Computed values

mBJ predicts that SrRuFeO$_{6}$ (#163) ((0001) in-plane biaxial strain of -4.5%) has a calculated E$_{gap}$ of 0.96 eV.
MACE-MPA-0 (machine-learned potential) predicts that Rb2K2Mg2SnSi (Amm2) has a G$_{VRH}$ of 4.73 GPa, a Young's modulus (Voigt–Reuss–Hill average) of 12.56 GPa, a Poisson's ratio (Hill) of 0.329, a longitudinal acoustic velocity (polycrystalline average) of 2.801 km/s, a polycrystalline transverse sound velocity of 1.415 km/s and a Debye characteristic temperature from elastic data of 139.2 K.
SevenNet-l3i5 (machine-learned potential) gives SrLa$_{2}$SnO$_{6}$ (#146) (ordered R3 structure with 62% unlike-atom pairs) (remark: doubtful: a label or description may not fit the structure that was computed) a mean atomic volume of 16.2 Å3/atom.
DFT (PBEsol) gives MoCrIr$_{6}$ (#123) a unit cell dimension a of 5.400 Å, a unit-cell parameter c of 3.819 Å, a crystallographic density D$_{x}$ of 19.41 g cm⁻³, a mean nearest-neighbour distance of 2.692 Å, a shortest Mo–neighbor distance in the first coordination shell of 2.700 Å and a first-shell Mo bond distance (max.) of 2.707 Å.
r2SCAN meta-GGA gives BaAgPO$_{4}$ (#82) a calculated minimum vertical band gap of 3.126 eV.
GLLB-SC predicts that CaTiPb$_{2}$O$_{6}$ (#99) ((001) in-plane biaxial strain of -0.75%) has a calculated E$_{gap}$ of 1.56 eV.
EAM (force field) predicts that TaPd$_{2}$Ni (#139) (remark: doubtful: it relaxed to a cell whose proportions differ from the given one's by over 8%) has a B$_{0}$ of 212 GPa.
DFT (PBEsol) gives Ag$_{2}$Au$_{6}$BiSb (#5) a ΔE$_{f}$ of 0.03 eV atom⁻¹.